Calculated properties

Q: What does r2SCAN meta-GGA give for BaPbO3 (space group Imma) (-1% uniaxial strain along [100]) (remark: doubtful: the gap is so narrow that the bands may be inverted)?
A: The hole eff. mass (directional harmonic avg.) is 0.643 m0.